Calculated properties

Formula	Space group	System	Theory	Remark	Result
the third intermediate in the aqueous cleavage of the Ge-N bond of GeF3-NH2 (a cluster model of the oxidised surface of a nitride of Ge) by HF2⁻	-	3 further explicit waters, etchant at 1 mol/L, associative path; at this point: adduct	B3LYP-D4/C-PCM	-	d(Ge–N) for the bond to the leaving group 1.942 Å; new-bond length d(Ge–O) 1.773 Å; bond angle between the newly attached and departing groups 120 deg
gaseous NiPr2	-	name: diisopropylaminyl radical	G0W0@ωB97X-D3(BJ)//ωB97X-D3(BJ)	not checked against measurements	binding energy of occupied level 1 counted down from the HOMO, degenerate levels counted once 9.2 eV; binding energy of occupied level 2 counted down from the HOMO, degenerate levels counted once 9.5 eV; binding energy of occupied level 3 counted down from the HOMO, degenerate levels counted once 10.1 eV; binding energy of occupied level 4 counted down from the HOMO, degenerate levels counted once 11.7 eV; binding energy of occupied level 5 counted down from the HOMO, degenerate levels counted once 12.3 eV; binding energy of occupied level 6 counted down from the HOMO, degenerate levels counted once 12.6 eV
perovskite CaTiO3 with 4 Bi for Ca and 4 Sc for Ti in 8 formula units	-	one quasi-random cell, stress-free, space group Cc, pseudocubic axes a ≤ b ≤ c	r²SCAN+rVV10	not checked against measurements; the perovskite cell's tilts and polarity may come from its cation order; the cell is polar, so this may be a frozen ferroelectric's response; includes local shifts around the defects	polarization P from ionic displacements and formal charges 47.8 μC cm⁻²
hexagonal La2O3	P-3m1	vanadium (V, which isn't a vacancy) on La's site, net spin 2 μB at charge 0 and 3 μB at charge -1	DFT-HSE06	one vibration describes it poorly; from an extrapolated curve; such values missed their lab check	HR factor, q = -1, starting at the q = 0 geometry 67
a-HfO2/a-In3GaZn2O8 stack	-	Ga atom (bonded to 4 O at 1.85 to 1.87 Å; 3.8 Å from the defect's centre; 3.6 Å into the amorphous In3GaZn2O8 from the interface) at an O vacancy with added 2 H (charge +2; 1.3 Å into the amorphous In3GaZn2O8 from the interface) in a stack	r²SCAN ΔSCF on HSE06 geometries	atoms' shifts narrowly missed their lab check; one small model of the interface	ΔBE (Ga 2p, same atom, with defect minus without) 0.65 eV
Zn at the CSL interface of Ru(0001) with two graphene layers	-	one solute per 0.82 nm² of interface, 13:16 surface-cell match, rotation angle 13.9°, graphene under -1% and -1% in-plane strain	RPBE+D4	not checked against measurements; an idealized interface, with no sites tried inside the graphene; its dispersion energy is unsure; its electronic state is unsure	ΔE_seg for the most stable segregation site, bulk Ru substitutional reference (negative = attractive) -1.35 eV
(0001) surface of α-quartz SiO2 bearing 9.7 geminal silanols per nm²	-	band of the antisymmetric deformation of CH3 bonded to Si (6 modes per cell) at the reacting site after the step O-H* + SiMe3(NMe2) → O-SiMe3* + HNMe2, 1.4 nm² supercell	rev-vdW-DF2	not checked against measurements; the product may have lower forms	surface-normal component of the infrared intensity per cell 7.4 km/mol
an extra Rh atom in amorphous Ge2As3Se5	-	charge +1, mean over cells	DD-PBE0 on r²SCAN geometries	not checked against measurements; a learned potential made the glass; the guest binds to a flaw of the glass in some cells; may be too low, as a lower state was found; a lower path may be missing	barrier to diffuse 10 Å from its lowest-energy site 1.70 eV
IrSi (iridium monosilicide)	#62	Pd solute, Δμi ≤ 0 and vacancy E_f ≥ 0 as the only bounds on the rich limits, no limits from other compounds	optB86b-vdW on r²SCAN geometries	not checked against measurements	activation energy for interstitial diffusion at equilibrium under Ir-rich conditions, referenced to the most stable site 3.31 eV; activation energy for interstitial diffusion at equilibrium under Si-rich conditions, referenced to the most stable site 4.60 eV
orthorhombic (Pca2_1) ZrO2(111) ferroelectric capacitor with Ru(0001) electrodes at zero bias	-	6 cation planes thick, hcp Ru strained to fit the film, abrupt single-domain model, polarization counted from cubic fluorite, with 1/2 O removed for each outermost cation at its top interface, polarized away from the top interface	r²SCAN+rVV10	not checked against measurements	electron barrier shift ΔΦe at the upper interface (nonstoichiometric minus stoichiometric) -0.20 eV
the aqueous cleavage of the Si-O bond of Si(OH)3-OSi(OH)3 (a cluster model of SiO2) by water	-	6 further explicit waters, in pure water, associative path	ωB97M-V/SMD//B3LYP-D4	this method missed its lab check; the change with temperature is unreliable	effective activation Gibbs energy at 80 °C (maximum rise above the lowest preceding minimum, reactants included) 79.7 kJ mol⁻¹; log10 of the pseudo-first-order Eyring rate constant per bond in s⁻¹ at 80 °C in pure water 1.1; effective activation Gibbs energy at 160 °C (maximum rise above the lowest preceding minimum, reactants included) 99.2 kJ mol⁻¹; log10 of the pseudo-first-order Eyring rate constant per bond in s⁻¹ at 160 °C in pure water 1.0
CH3CH2OH(ads) → CH3CHOH(ads) + H(ads) on acetylacetonate-covered Ru(0001) (2.5 ligands/nm²)	-	1.59 nm² cell, acac: acetylacetonate	harmonic transition-state theory on RPBE//rev-vdW-DF2	-	log10 of the reverse rate coefficient in s⁻¹ per surface site at 300 °C, for unit coverages of the reacting species 6.0
Ge dangling bond with two Ge and one Si back-bond near the SiO2/Si0.25Ge0.75(001) interface, the Si0.25Ge0.75 relaxed	-	0.5 Å into the Si0.25Ge0.75 from interface 2, total charge 0, reaction: Ge• + H2O → Ge-OH + H	HISS	one path at one site in one model; the released atom ends up bonded, not free; an end point may not be fully relaxed; more than one step, with one saddle converged; the path dips below its end; not checked against measurements	reverse barrier 0.31 eV
a free-standing (111) film of 6 cation layers cut from polar orthorhombic (Pca21) ZrO2	-	polar axis c, 1×2 cell, with 2 × (OH⁻ added on the positive face and H⁺ added on the negative face), doped with 1 Si for Zr per 92 Å² cell, dopants in the outermost cation layer at the polarization's positive face	one-shot HSE06 on r²SCAN+rVV10 orbitals and geometries	not checked against measurements; includes a lasting rearrangement of the host; sensitive to the arrangement of H; the k-mesh can miss a band edge	surface ionization energy at the positive end of the polarization 7.12 eV; ionization potential (IP) of the negative polar face 7.06 eV; electron affinity χ of the positively poled surface 2.14 eV; electron affinity of the negative polar surface 2.08 eV; theoretical band gap (counting any surface states) 4.98 eV
pristine rutile GeO2(110)	-	etch step *GeBr2 + HBr(g) → *GeBr2-Br + H (on 1 O) (HBr splitting its H-Br bond; once the site has reacted with 2 HBr), 1.07 nm² supercell	r²SCAN+rVV10	sensitive to the slab's thickness	Ge-Br distance at the transition state (a bond that the reaction forms) 2.97 Å; scissile Br–H bond length in the transition structure 1.74 Å; lower bound on the imaginary frequency of the transition state 275 1/cm
third intermediate in breaking the Si-O bond of the SiO2 model cluster Si(OH)F2-OSiH3 with water, in water	-	4 further explicit waters, in pure water, associative path; at this point: adduct	ωB97M-V/SMD//B3LYP-D4	-	WBI of the Si–O bond to the leaving group 0.39; intrinsic atomic orbital (IAO) charge on the Si center 1.97 e; net atomic charge of the leaving O from IAO population analysis -0.87 e
AuAl2 (gold dialuminide)	#225	isolated 0.64 nm thick (110) slab, 3-atomic-layer-thick film	RPBE on rescaled r²SCAN geometries	not checked against measurements	energy ΔE above the bulk crystalline phase (T = 0 K) 0.370 eV atom⁻¹; energy relative to bulk, normalised to the nominal surface area (T = 0 K) 1.02 J/m2
cubic diindium trioxide	-	Ga_In–N_O complex, C1 geometry, q = +3	RPBE at r²SCAN's lattice	-	bond length r(N–O) in the defect centre 1.264 Å
initially bare Si(111), with adatoms and rest atoms (2×2), after adsorbing 5.9 HF per nm²	-	removal of one surface atom as SiF3(g), 1.53 nm² cell	r²SCAN+rVV10	not checked against measurements; a rebuilt layer, which a real surface needn't reach; an upper bound	E_rem, lowest value among the sites found, any ligands sourced from the surface 3.24 eV
single F-for-O substitution in an amorphous oxide with cation composition In:Ga:Zn = 3:2:1	-	site mean	DFT-r2SCAN	a learned potential made the glass; not checked against measurements; some of its traps are shallow in r2SCAN, and may ionise in a larger cell	Ec − ε(1+/1-) -1.03 eV
reaction Ti(CH3)2Cp2* → Ti(CH3)Cp2* + CH3* on Si-terminated C54-TiSi2(111) precovered with 8.8 Cl per nm²	-	1.82 nm² surface supercell	rev-vdW-DF2	this method missed its lab check on clean surfaces' barriers; the surface itself rearranges; the layer rearranges into a lower form than its reference; the barrier may be far too high, as the path may not begin at the reactant's lowest pose; counts from the reactant's rearranged layer; the top may be too high, as its layer is in a higher form than the reactant's; may include a further rebuilding of the surface; no saddle, and the path may rise further	Ea along the proposed path (from the adsorbed reactant) 0.61 eV
amorphous In-Zn oxide (In:Zn = 1:2)	-	Zn atom (neighbours O at 1.97, 2.00, 2.16 and 2.17 Å; H at 1.76 Å; nearest metal Zn at 2.66 Å; 1.76 Å from the defect) at an O vacancy holding one H (charge -1; as H on metal; the missing O was bonded to 2 In and 2 Zn; nearest metals Zn at 1.9 Å, In at 1.9 Å, Zn at 2.4 Å, In at 2.6 Å and Zn at 3.0 Å)	r²SCAN ΔSCF	not checked against measurements; a learned potential made the glass; it may ionize in a larger cell; metals trap two of the electrons, and in HSE06 such forms are almost never as stable as charge +1; without the cell's charged background, about 0.2 eV higher per unit of positive charge	ΔBE(Zn 2p) relative to the Zn mean in the defect-free film -0.07 eV
H_i in a-In-Si-Zn-O (In:Si:Zn = 3:1:2)	-	number of atoms: 145, sample index: 3	HSE06 (relaxed in HSE06) + transition-state theory with r²SCAN prefactors	a learned potential made the glass; the activation energy is too high, to judge by measurements on In-Ga-Zn oxides	log10 defect diffusivity (cm²/s), 100 °C, EF at conduction band minimum, trapping at q = -1 -17.1; log10 defect diffusivity (cm²/s), 200 °C, EF at conduction band minimum, trapping at q = -1 -13.9; log10 defect diffusivity (cm²/s), 300 °C, EF at conduction band minimum, trapping at q = -1 -11.8; log10 defect diffusivity (cm²/s), 400 °C, EF at conduction band minimum, trapping at q = -1 -10.3
Si-rich a-SiN:H with 13 at.% H (Si52N56H16 model)	-	reaction Si-H + H2 → Si-H + H2 of one molecule with one Si-H bond, at one 1.5 Å bond picked for a low transition state, with the attacked Si bonded to 1 H, 1 N and 2 Si, and the leaving H to 1 Si, with the molecule beside it, before it reacts	r²SCAN+rVV10	the glass is a bond-switching model	q_Bader(attacked Si) 1.36 e; Bader charge on the leaving H atom -0.65 e; partial charge (Bader) on the attacking H of the molecule -0.04 e; Bader charge on the transferred H atom -0.01 e